Computed values

reaction Sc(N(CH3)2)3* → Sc(N(CH3)2)2* + N(CH3)2* on Al/Sc-terminated Al3Sc(111) precovered with 6.9 CH3 per nm², slab cell with a surface area of 2.03 nm² | rev-vdW-DF2 (remark: getting through the layer probably has a higher barrier) | TS Sc···N distance (bond cleavage): 3.08 Å | rigid-slab imaginary frequency at the first-order saddle point, given as a positive number: 63 cm⁻¹ | net Bader charge of the adsorbate at the transition state: -0.28 e | change in forward activation energy on including zero-point energy: 0.04 eV